Crystal, Symmetry, System, Method, Remark, Result
gaseous PdMe, -, name: methylpalladium, ωB97M-V//ωB97X-D3(BJ), -, GS spin multiplicity 2
reaction La(SH)3(g) + e⁻ → La(SH)2(g) + SH⁻(g), -, -, PBE0-D3(BJ)//ωB97X-D3(BJ), not checked against measurements, thermodynamic threshold (T = 0 K) 1.81 eV
low-density amorphous structure of InGaZnO4 at 4.75 grams per cubic centimetre, -, "O atom (bonded to 2 In and 2 Zn; 3.22 Å from the defect) at interstitial H (charge -1; as a hydroxyl; nearest metals Zn at 2.5 Å, In at 2.6 Å, Zn at 2.6 Å, In at 3.0 Å and Zn at 3.0 Å)", r²SCAN, "not checked against measurements; a learned potential made the glass; it may ionize in a larger cell; metals trap two of the electrons, and in HSE06 such forms are almost never as stable as charge +1; without the cell's charged background, about 0.2 eV higher per unit of positive charge; with the core hole its sign may differ", initial-state O 1s core-level binding energy shift relative to the O average in the defect-free film 0.20 eV; defect-induced initial-state shift in the O 1s binding energy of the same atom 0.23 eV
hafnium zirconium oxide HfZrO4, Pc, "La(Hf), polar orthorhombic phase, Hf and Zr in alternate (001) planes, charge 0, spin 1/2, about C1 symmetry, nucleus: Zr with 7 O at 2.05 to 2.23 Å, 3.18 Å from the atom with the most spin", r2SCAN on HSE06 geometries, "a lower, rearranged state exists; the defect's images may have set the spin's place", quadrupolar coupling constant of ⁹¹Zr 18.0 MHz; integrated spin magnetization in the atom's Voronoi volume -0.006 electrons